First-principles data

reaction Rh(acac)(cod)* → Rh(cyclo[CCH2CH2CHCHCH2CH2CH])(acac)* + H* on Rh(211), acac: acetylacetonate, cod: 1,5-cyclooctadiene | harmonic transition-state theory on optB88-vdW//rev-vdW-DF2 (remark: the same calculation in rev-vdW-DF2 missed its lab check on barriers) | base-10 logarithm of the forward reaction rate constant in s⁻¹ at 200 °C: 11.7 | base-10 logarithm of the forward reaction rate constant in s⁻¹ at 300 °C: 12.0 | base-10 logarithm of the forward reaction rate constant in s⁻¹ at 400 °C: 12.2 | log10 of the reverse reaction rate per site in s⁻¹ at unit coverages and 300 °C: 2.7 | log10 of the reactive sticking coefficient at 300 °C: 0.0
CCHCHCHCHC* + O* -> CCHCHCCHC* + OH* on Ru (10-11) | harmonic transition-state theory on rev-vdW-DF2 (remark: this method missed its lab check on barriers) | log10 k_fwd (s⁻¹ per site, unit coverages) at 200 °C: -0.4 | log10 k_fwd (s⁻¹ per site, unit coverages) at 300 °C: 2.0 | log10 k_fwd (s⁻¹ per site, unit coverages) at 400 °C: 3.7 | log10 of the reverse reaction rate per site in s⁻¹ at unit coverages and 300 °C: 2.8
the reaction CH2CCH* → CHCCH* + H* on Si-terminated TaSi2(10-12) | harmonic transition-state theory on r2SCAN+rVV10//rev-vdW-DF2 (remark: the same calculation in rev-vdW-DF2 missed its lab check on barriers; the surface itself rearranges) | base-10 logarithm of the forward reaction rate constant in s⁻¹ at 200 °C: 5.0 | base-10 logarithm of the forward reaction rate constant in s⁻¹ at 300 °C: 6.4 | base-10 logarithm of the forward reaction rate constant in s⁻¹ at 400 °C: 7.4 | log10 of the reverse reaction rate per site in s⁻¹ at unit coverages and 300 °C: 4.4
reaction SiN(CH3)2* + H* → HN(CH3)2* + Si* on Si-terminated C54-TiSi2(111) | harmonic transition-state theory on r2SCAN+rVV10//rev-vdW-DF2 (remark: the same calculation in rev-vdW-DF2 missed its lab check on barriers; the saddle is only one stage's, and another may be higher; DFT didn't follow the whole path) | log10 k_fwd (s⁻¹ per site, unit coverages) at 200 °C: 0.8 | log10 k_fwd (s⁻¹ per site, unit coverages) at 300 °C: 2.8 | log10 k_fwd (s⁻¹ per site, unit coverages) at 400 °C: 4.3